Ca2ZnO3 [Immm]
functional: rigid-ion Morse (force field)
lowest q = 0 optical phonon frequency ν_opt (minus sign if imaginary): -146.5 cm^-1